DFT results

GGA-PBEsol predicts that rock-salt zirconium mononitride has a density of states within about 0.2 eV of the Fermi level of 0.323 states/eV per atom and a mean Fermi velocity of 10.50 10⁵ m/s.

rev-vdW-DF2 predicts that HfVCN (P3m1, no. 156) (remark: doubtful) has a density of states within about 0.2 eV of the Fermi level of 0.173 states/eV per atom.